Simulation summary

[MACE-MPA-0 (machine-learned potential)] monoclinic BiSb3As4Se4 (Cm) (remark: doubtful: it includes the strain energy of another functional's geometry): BiAsSe–SbAsSe mixing energy (C2/m endmembers as reference) = 0.494 meV atom⁻¹